DFT results

## chlorinated monoclinic HfO2(-111), with 2.3 terminal Cl and 6.9 bridging Cl per nm², etch step *HfCl2 + *O + HF(g) + HF(g) → *HfCl2-F + *O-H + HF(g), where F is shared with Hf (HF splitting its H-F bond over HfCl2 and O, with a second HF as the proton's relay), at a site where one Hf atom starts bonded to O at 1.98, O at 2.03, O at 2.06, O at 2.17, O at 2.31, Cl at 2.42, Cl at 2.73 Å, 1.31 nm² cell
r²SCAN+rVV10 results
remark: includes the strain of a crowded layer
TS Bader partial charge on the reacting Hf atom: 2.66 e
TS Bader partial charge on the reacting O atom: -1.36 e

## HfF4 (100) surface, ligand transfer F* + WCl6 → Cl* + WFCl5, which hands Cl to a top Hf atom (originally bonded to 6 F), surface unit cell of 1.52 nm²
r²SCAN+rVV10 results
TS Bader partial charge on the reacting Hf atom: 2.89 e
TS Bader partial charge on the reacting F atom: -0.72 e
TS Bader partial charge on the reacting W atom: 2.49 e
TS Bader partial charge on the reacting Cl atom: -0.57 e